Calculated properties

crystal, space group, system, method, remark, result
tetragonal YScSbAsO8, "I-4m2, #119", -, DFT-HSE06, -, calculated bandgap 4.80 eV
hexagonal BaTlS6I, "P-6m2, #187", -, r2SCAN+rVV10, -, V/N 31.2 Å^3/atom
tetragonal K2Ca2BiAs (potassium calcium bismuth arsenide), "P4mm, #99", "+1.5% (001) biaxial strain, out-of-plane dimension fixed", DFT-PBEsol, without LO-TO splitting, maximum zone-center phonon frequency (no LO-TO splitting) 200 cm^-1
LiSrBi, P4/nmm, -, DFT-PBEsol, doubtful, total (electronic + ionic) dielectric constant 22.9
trigonal MgSnSe2 (magnesium tin selenide), "P-3m1, #164", -, DFT-PBEsol, -, ΔHf -0.77 eV per atom
L12 FePd3, -, pressure: 7.5 GPa, MEAM (force field), -, lowest Γ-point phonon frequency excluding acoustic modes (imaginary reported as negative) 135.2 cm^-1
rhombohedral Pb4SnS4Se, "R-3m, #166", -, BLYP+SOC, doubtful: it includes the strain energy of another functional's geometry, ΔHf -0.44 eV per atom
hexagonal ordered MgTe0.25Se0.75, "P63mc, #186", -, MS2, -, ΔH_mix relative to MgTe (P63mc) and MgSe (P63mc) 10.89 meV/atom
VPd2, Immm, -, mBEEF, -, DOS within ~0.2 eV of EF 0.798 states/eV per atom; average band velocity magnitude at EF 4.095 10⁵ m/s
monoclinic MgZnSn2As4 (magnesium zinc tin arsenide), "Pc, #7", constrained to the MgZnGe2As4 lattice, DFT-PBEsol, without LO-TO splitting, maximum zone-center phonon frequency (no LO-TO splitting) 353 cm^-1
KMgRhH6, F-43m, -, DFT-PBEsol, -, electron effective mass m* 0.52 mₑ
L10 VRh, -, constrained to the VPt lattice, WC, -, DOS within ~0.2 eV of EF 1.210 states/eV per atom; average band velocity magnitude at EF 4.336 10⁵ m/s; largest local spin magnetic moment μ_spin 0.000 μB
Y2ScAlN4, R3m, -, DFT-r2SCAN, -, hole eff. mass (directional harmonic avg.) 0.429 mₑ
hexagonal YRuSi (yttrium ruthenium silicide), "P-6m2, #187", -, PET-OMAD-S (machine-learned potential), -, V/N 18.8 Å^3/atom
ferroelectric LiTaO3, -, [0001] axis strained uniaxially by +1.5%, DFT-r2SCAN, -, average strain perpendicular to the loading direction -0.419 %
tetragonal Ag-Cu compound Ag5Cu3, "P4/mmm, #123", -, DFT-PBEsol, -, bulk modulus 132 GPa